DFT results

crystal & symmetry & case & method & result \\
\hline
UB$_{2}$ (uranium diboride) & P6/mmm, No. 191 & (11$\bar{2}$0) surface plane, 10.7 Å thick film & PBEsol+SOC & mean density of states in a window of roughly ±0.2 eV centred on E$_{F}$ 1.454 states/eV per atom \\
Ag4Cu & P4/nmm & (100) surface, 7.1 Å film & HSE06 & mean density of states in a window of roughly ±0.2 eV centred on E$_{F}$ 0.245 states/eV per atom \\
Fe$_{3}$SnGe (iron tin germanide) & - & film with its surfaces parallel to the (10$\bar{1}$1) planes, approximately 8 Å thick, indexed in the ordered unit cell, with Os on the outermost Fe sites & BLYP & mean density of states in a window of roughly ±0.2 eV centred on E$_{F}$ 0.668 states/eV per atom; degree of spin polarisation around E$_{F}$ 4.42 %; largest local magnetic moment (spin contribution) 2.032 μB \\
tetragonal Ga₄Mn₂Y (101) surface & I4/mmm & 12.1 Å film & PBEsol & mean density of states in a window of roughly ±0.2 eV centred on E$_{F}$ 0.671 states/eV per atom; degree of spin polarisation around E$_{F}$ -21.98 %; largest local magnetic moment (spin contribution) 3.159 μB \\